First-principles data

Al(iPr-amd)Cl2 adsorbed on Al-terminated NiAl(100), iPr-amd: N,N'-diisopropylacetamidinate by detailed balance with unit sticking on r2SCAN+rVV10//rev-vdW-DF2 (remark: the same calculation in rev-vdW-DF2 missed its lab check on binding energies) -> base-10 logarithm of the desorption rate constant in s⁻¹ at 200 °C -9.5, base-10 logarithm of the desorption rate constant in s⁻¹ at 300 °C -4.2, base-10 logarithm of the desorption rate constant in s⁻¹ at 400 °C -0.5
O2 adsorbed on the (131) surface of C54-phase TiSi2 with mixed Si/Ti termination (lattice parameters a < b < c) by detailed balance with unit sticking on optB88-vdW//rev-vdW-DF2 (remark: the same calculation in rev-vdW-DF2 missed its lab check on binding energies; some starts fell apart, so it may be short-lived) -> base-10 logarithm of the desorption rate constant in s⁻¹ at 200 °C -17.8, base-10 logarithm of the desorption rate constant in s⁻¹ at 300 °C -11.9, base-10 logarithm of the desorption rate constant in s⁻¹ at 400 °C -7.7
CH3C(O)CHCCH2 adsorbed on Al/Ru-terminated RuAl(110) by detailed balance with unit sticking on rev-vdW-DF2 (remark: this method missed its lab check on binding energies) -> base-10 logarithm of the desorption rate constant in s⁻¹ at 200 °C -15.0, base-10 logarithm of the desorption rate constant in s⁻¹ at 300 °C -9.0, base-10 logarithm of the desorption rate constant in s⁻¹ at 400 °C -4.8
W(C6H6)2 adsorbed on W(110) by detailed balance with unit sticking on r2SCAN+rVV10//rev-vdW-DF2 (remark: the same calculation in rev-vdW-DF2 missed its lab check on binding energies) -> base-10 logarithm of the desorption rate constant in s⁻¹ at 200 °C -7.7, base-10 logarithm of the desorption rate constant in s⁻¹ at 400 °C -0.7
Al/Cu-terminated η2-CuAl(001) (axes b < c < a) with adsorbed cyclo[CHCHCHCHCHCHCHCH] by detailed balance with unit sticking on rev-vdW-DF2 (remark: this method missed its lab check on binding energies) -> base-10 logarithm of the desorption rate constant in s⁻¹ at 200 °C -8.2, base-10 logarithm of the desorption rate constant in s⁻¹ at 300 °C -3.7, base-10 logarithm of the desorption rate constant in s⁻¹ at 400 °C -0.5
Al(CH3CH(CH2)CH3)I2 adsorbed on Al/Cu-terminated θ-CuAl2(101) by detailed balance with unit sticking on optB88-vdW//rev-vdW-DF2 (remark: the same calculation in rev-vdW-DF2 missed its lab check on binding energies; some starts fell apart, so it may be short-lived) -> base-10 logarithm of the desorption rate constant in s⁻¹ at 200 °C -2.6, base-10 logarithm of the desorption rate constant in s⁻¹ at 300 °C 0.9, base-10 logarithm of the desorption rate constant in s⁻¹ at 400 °C 3.4
Al(C2H5)2Cl adsorbed on Al/Sc-terminated Al3Sc(111) by detailed balance with unit sticking on r2SCAN+rVV10//rev-vdW-DF2 (remark: the same calculation in rev-vdW-DF2 missed its lab check on binding energies) -> base-10 logarithm of the desorption rate constant in s⁻¹ at 200 °C -0.7, base-10 logarithm of the desorption rate constant in s⁻¹ at 300 °C 2.4
AlCp adsorbed on Al-terminated Ni2Al3(10-11) by detailed balance with unit sticking on optB88-vdW//rev-vdW-DF2 (remark: the same calculation in rev-vdW-DF2 missed its lab check on binding energies) -> base-10 logarithm of the desorption rate constant in s⁻¹ at 200 °C -1.4, base-10 logarithm of the desorption rate constant in s⁻¹ at 300 °C 1.6, base-10 logarithm of the desorption rate constant in s⁻¹ at 400 °C 3.6
Al(CH3)2Cl adsorbed on Al-terminated D023-ZrAl3(110) by detailed balance with unit sticking on rev-vdW-DF2 (remark: this method missed its lab check on binding energies; some starts fell apart, so it may be short-lived) -> base-10 logarithm of the desorption rate constant in s⁻¹ at 200 °C 2.9, base-10 logarithm of the desorption rate constant in s⁻¹ at 300 °C 5.5, base-10 logarithm of the desorption rate constant in s⁻¹ at 400 °C 7.3
PH3(ads) on hex. MoSi2(10-11) (Si-term.) by detailed balance with unit sticking on optB88-vdW//rev-vdW-DF2 (remark: the same calculation in rev-vdW-DF2 missed its lab check on binding energies) -> base-10 logarithm of the desorption rate constant in s⁻¹ at 200 °C 7.4, base-10 logarithm of the desorption rate constant in s⁻¹ at 300 °C 8.9, base-10 logarithm of the desorption rate constant in s⁻¹ at 400 °C 10.0
Co(CH2CHCH2)(CO)3 adsorbed on Co(0001) by detailed balance with unit sticking on rev-vdW-DF2 (remark: this method missed its lab check on binding energies; a ligand is bound by another atom than usual) -> base-10 logarithm of the desorption rate constant in s⁻¹ at 200 °C -9.7, base-10 logarithm of the desorption rate constant in s⁻¹ at 300 °C -4.7, base-10 logarithm of the desorption rate constant in s⁻¹ at 400 °C -1.2
SiF3N(CH3)2 adsorbed on Si-terminated ZrSi2(021) (axes c < a < b) by detailed balance with unit sticking on r2SCAN+rVV10//rev-vdW-DF2 (remark: the same calculation in rev-vdW-DF2 missed its lab check on binding energies) -> base-10 logarithm of the desorption rate constant in s⁻¹ at 200 °C 11.6, base-10 logarithm of the desorption rate constant in s⁻¹ at 300 °C 12.4, base-10 logarithm of the desorption rate constant in s⁻¹ at 400 °C 12.9
CH3CHO adsorbed on the Ir(100) surface by detailed balance with unit sticking on optB88-vdW//rev-vdW-DF2 (remark: the same calculation in rev-vdW-DF2 missed its lab check on binding energies; some starts fell apart, so it may be short-lived) -> base-10 logarithm of the desorption rate constant in s⁻¹ at 200 °C 5.9, base-10 logarithm of the desorption rate constant in s⁻¹ at 300 °C 7.9, base-10 logarithm of the desorption rate constant in s⁻¹ at 400 °C 9.3
Ru(CH2CHCHCH2)(PhEt) adsorbed on Ru(0001), PhEt: ethylbenzene by detailed balance with unit sticking on optB88-vdW//rev-vdW-DF2 (remark: the same calculation in rev-vdW-DF2 missed its lab check on binding energies; a bond is so stretched that an adsorbate may be little more than its pieces) -> base-10 logarithm of the desorption rate constant in s⁻¹ at 200 °C -19.0, base-10 logarithm of the desorption rate constant in s⁻¹ at 300 °C -12.6, base-10 logarithm of the desorption rate constant in s⁻¹ at 400 °C -8.1
HfCp2Cl2 adsorbed on Hf/N-terminated HfN(100) by detailed balance with unit sticking on optB88-vdW//rev-vdW-DF2 (remark: the same calculation in rev-vdW-DF2 missed its lab check on binding energies) -> base-10 logarithm of the desorption rate constant in s⁻¹ at 200 °C -3.5, base-10 logarithm of the desorption rate constant in s⁻¹ at 300 °C 0.1, base-10 logarithm of the desorption rate constant in s⁻¹ at 400 °C 2.6
adsorbed SiF3I on Co/Si-terminated CoSi2(110) by detailed balance with unit sticking on rev-vdW-DF2 (remark: this method missed its lab check on binding energies) -> base-10 logarithm of the desorption rate constant in s⁻¹ at 200 °C 11.4, base-10 logarithm of the desorption rate constant in s⁻¹ at 300 °C 12.2, base-10 logarithm of the desorption rate constant in s⁻¹ at 400 °C 12.7